Simulation summary

## N on O's site with added H near the interface of amorphous HfO2 on amorphous InGa3Zn2O8, 2.3 Å into the amorphous InGa3Zn2O8 from interface 1
r²SCAN results
remark: one site in one model; the glass itself may hold the carrier; the passivant doesn't stay bonded at the defect; includes a wider rearrangement of the stack; its depth differs with its charge; the same calculation in HSE06 missed its lab check
Et − Ev (+6/+5), a-InGa3Zn2O8: 0.10 eV
Et − Ev (+5/0), a-InGa3Zn2O8: 1.01 eV